Task: estimate the HSE06 result for Hf replacing Al near the interface of an amorphous HfO₂ layer on amorphous Al₂O₃ (5.1 Å into the amorphous Al2O3 from interface 1, at a site bonded to 5 O, Fermi level at the VBM of amorphous HfO2, against hcp Hf and fcc Al) (remark: one site in one model; a hybrid's energy for a metal is a doubtful reference; not checked against measurements).
Answer: formation energy (charge +1) -4.57 eV

Q: What does optB88-vdW on rev-vdW-DF2 geometries give for an ordered monolayer of the alcohol C4H10O (R-OH → RO* + H*, R = butyl, H* on a surface anion) on uncovered (110) surface of TiO₂ with the rutile structure (3.49 molecules per nm², 2 per cell) (remark: not checked against measurements; sensitive to the slab's thickness; protons moved, so the layer isn't quite the equation's product)?
A: The reaction energy per molecule (from the uncoated surface and the gas, negative if favourable) is -1.73 eV.

Task: estimate the r2SCAN on HSE06 geometries result for a nearest-neighbor Si_N–Si_N pair in beta-Si₃N₄ (charge +1, spin 1/2, on the N site with 3 Si at a mean 1.73 Å and the N site with 3 Si at a mean 1.73 Å, about C3 symmetry, nucleus: N with 3 Si at 1.78 Å, 5.29 Å from the atom with the most spin) (remark: this charge is never the stable one; in a test radical the isotropic part was over 25% off the all-electron value).
Answer: isotropic ¹⁴N hyperfine coupling a 9.70 MHz and axial ¹⁴N hyperfine coupling b (A∥ = a + 2b) 3.57 MHz

Q: What does r2SCAN+rVV10 give for NF₃ adsorbed on the hydroxylated monoclinic HfO₂ (001) surface (7.6 bridging OH/nm²) (coverage 0.95 per nm², intact) (remark: at best metastable, as a reacted form is lower in r2SCAN+rVV10)?
A: The deformation energy of the surface is 0.03 eV, the deformation energy of the adsorbate is 0.01 eV, the interaction energy of the deformed adsorbate and surface is -0.45 eV, the nonlocal dispersion term of the adsorption energy is -0.23 eV, the zero-point energy change on adsorption is 0.04 eV and the highest harmonic wavenumber of the adsorbate is 1061 cm-1.

Task: estimate the rev-vdW-DF2 result for an ordered monolayer of the phosphonic acid C12H27O3P (R-PO(OH)2 → RPO3H* + ½ H2, R = dodecyl) on bare β-Mo₂N(001) (3.69 molecules per nm², 2 per cell) (remark: not checked against measurements; r2SCAN+rVV10's magnetism here may be an artefact; the uncoated surface has a lower, rebuilt form; protons moved, so the layer isn't quite the equation's product).
Answer: reaction energy per molecule (from the uncoated surface and the gas, negative if favourable) -4.07 eV and reaction energy per area (from the uncoated surface and the gas, negative if favourable) -15.0 eV/nm²

Task: estimate the PBEsol result for the band of the O-H stretch of hydrogen-bonded OH bonded to Si (one mode per cell) at the reacting site after the step O-H* + Hf(MeCp)2Me(OMe) → O-Hf(MeCp)2Me* + MeOH on (101) surface of α-cristobalite SiO₂ with 4.9 Q³ silanols/nm² (1.6 nm² cell) (remark: the product may have lower forms).
Answer: mean length of the stretching bonds 0.989 Å

Task: estimate the r²SCAN result for an extra Ge atom in phosphosilicate glass with one P to eight Si (charge +3, Fermi level at mid-gap, mean over cells' lowest sites) (remark: not checked against measurements; the glass is a bond-switching model).
Answer: solution energy (against bulk Ge) 7.17 eV and solution energy (against a free Ge atom) 3.29 eV

Task: estimate the r2SCAN+rVV10 result for a restructured, hydroxylated h-La₂O₃(0001) surface bearing OH, after OH-to-Br exchange at 7.5 sites per nm² (1.20 nm² cell) (remark: a rebuilt layer, which a real surface needn't reach; from a provisional projection).
Answer: mean Br-La ICOHP (added Br bonded to 4 La, with at least one of those over 0.6 Å above it) -1.52 eV and mean Br-La bond order ICOBI (added Br bonded to 4 La, with at least one of those over 0.6 Å above it) 0.24

Task: estimate the r2SCAN+rVV10 result for the reaction SiH(NMe2)3 → SiH(NMe2)2* + NMe2* (dissociative adsorption) on bare amorphous InGaZnO4 (1.16 nm² cell) (remark: one patch of a glass that a learned potential made).
Answer: length of the new Si-O bond in the product 1.68 Å and length of the new N-In bond in the product 2.10 Å

Task: estimate the HSE06-D3(BJ)//r2SCAN+rVV10 result for the etch reaction LaCl3(s) + 2 SMe2(g) → LaCl3(SMe2)2(g) of bulk LaCl3 (P63/m) (remark: only r2SCAN+rVV10 has a lab check's verdict).
Answer: overall reaction energy per atom removed 1.60 eV

Task: estimate the rev-vdW-DF2 result for the band of the scissor of SnH2 bonded to Ge (one mode per cell) at the reacting site after the step SnH4(g) → SnH3* + H* (at neighbouring atoms of two dimers in one row (bare Si and bare Ge)) on (2×1) reconstruction of clean Si(001) (2.4 nm² cell) (remark: the product may have lower forms).
Answer: harmonic wavenumber 652 cm-1

Task: estimate the PBEsol on HSE06 geometries result for a nearest-neighbor La_Zr–Hᵢ pair in m-ZrO₂ (charge +1, spin 1/2, about C1 symmetry, nucleus: Zr with 7 O at 2.03 to 2.45 Å, 2.06 Å from the atom with the most spin) (remark: a lower, rearranged state exists).
Answer: quadrupole coupling eQVzz/h of ⁹¹Zr 28.7 MHz and net spin on the atom (in its Voronoi cell) -0.010 electrons